Simulation summary

clean α-Al₂O₃(0001), surface Al atom (bonded to 3 O, and to F of the adsorbate; 0.3 Å above the adsorbate-free surface's top heavy atom; one of 3 alike) beside intact adsorbed TiF4, coverage 0.73 per nm²
functional: r2SCAN+rVV10
remark: partly dissociated, with a bond stretched by over 18%
shortest bond length Al-O: 1.70 Å
longest bond length Al-O: 1.82 Å
bond length Al-F (to the adsorbate): 1.75 Å